Simulation summary

Q: What does MACE-MPA-0 (machine-learned potential) give for Ga3Zn6Sr2 (P-62m)?
A: The V/N is 20.9 Å³/atom.

Task: estimate the DFT (LDA) result for Sc6YSe7S (Pmm2) (widely separated impurity pair) (remark: doubtful: it includes the strain energy of another functional's geometry).
Answer: pair interaction energy E_int (negative values indicate attraction) 0.261 eV

Q: What does HSE12s give for a neutral missing platinum atom (site 3 of 4) in Pt9RuMg2 (P4/mmm) (24 atoms/cell)?
A: The density of states N(E) averaged over approximately EF ± 0.4 eV is 0.573 states/eV per atom.

Task: estimate the vdW-DF-C09 result for a neutral missing tellurium atom (site 1 of 3) in a sheet of PdPtTe3Se (24 atoms/cell).
Answer: density of states N(E) averaged over approximately EF ± 0.4 eV 0.498 states/eV per atom

Q: What does DFT (r2SCAN) give for a freestanding sheet of TeSe2?
A: The length of lattice vector a is 3.956 Å and the thickness d from the bottommost to the topmost atom is 3.303 Å.

Q: What does OFR2 give for a thin (100)-oriented layer of PtCo2Si2 (film thickness ~13 Å, plane indexed on the ordered lattice, Ru replacing the outermost Co atoms)?
A: The WF is 4.54 eV.

Q: What does DFT (r2SCAN) give for a neutral missing germanium atom (site 2 of 13) in SnGe13 (P1) (28 atoms/cell)?
A: The density of states N(E) averaged over approximately EF ± 0.4 eV is 0.182 states/eV per atom.

Task: estimate the DFT (r2SCAN) result for the (100) surface of RhNbBaAs2 (I-4m2) (thickness t = 10.2 Å).
Answer: surface formation energy 1.25 J/m2

Task: estimate the BLYP result for InSc3O2 (Pmmn).
Answer: density of states N(E) averaged over approximately EF ± 0.4 eV 0.401 states/eV per atom

Task: estimate the hybrid DFT (HSE06) result for a thin (010)-oriented layer of PtZr2Ge (film thickness ~8 Å, plane indexed on the ordered lattice, Pd replacing the outermost Pt atoms).
Answer: WF 3.63 eV

Task: estimate the vdW-DF2 result for the (100) surface of Bi2O2Se (C2/c) (thickness t = 12.4 Å).
Answer: electron affinity 3.05 eV

Task: estimate the rev-vdW-DF2 result for the (110) surface of CsCl-type HgCa (thickness t = 15.8 Å).
Answer: density of states N(E) averaged over approximately EF ± 0.2 eV 0.659 states/eV per atom

Task: estimate the M06-SX result for a neutral phosphorus antisite on the nitrogen site (site 3 of 3) in Al3InN3P (Pm) (32 atoms/cell).
Answer: calculated largest spacing between adjacent energy levels near the Fermi level 1.272 eV and calculated E_LUMO − E_HOMO 1.272 eV

Task: estimate the HISS result for the (010) surface of SnAu5Y6 (Cmmm) (thickness t = 15.2 Å).
Answer: calculated band gap 0.00 eV

Task: estimate the DFT (r2SCAN) result for YMn4Si2 (Cmmm).
Answer: calculated band gap 0.00 eV

Q: What does DFT (PBEsol) give for GaIn2Al5Sb4As4 (P1)?
A: The V/N is 27.7 Å³/atom.